First-principles data

formula  case  theory  remark  (0/-1) charge transition level above the VBM of 4H-SiC [eV]  (0/-1) level below EC of 4H-SiC [eV]  0/-1 CTL referenced to the VBM of amorphous SiO2 [eV]  E_CBM(a-SiO2) − ε(0/-1) [eV]
substitutional Ti at the Si site near the interface between SiO2 and the polar faces of 4H-SiC  1.3 Å into the 4H-SiC from interface 2, the C face, (000-1), of 4H-SiC against SiO2, at a site bonded to 4 C  hybrid DFT (HSE06)  one site in one model; a metastable level  3.01  0.12  5.38  2.09